First-principles data

| Crystal | Symmetry | System | Theory | Remark | Defect formation energy of dissolved Ru, Zr-rich chemical potentials, bulk Ru reference [eV] | Defect formation energy of dissolved Ru, N-rich chemical potentials, bulk Ru reference [eV] |
|---|---|---|---|---|---|---|
| ZrN | Fm-3m | Ru on N's site, rich limits set by the pure elements or spontaneous vacancies, ignoring other compounds | r2SCAN meta-GGA | not checked against measurements | 3.58 | 5.80 |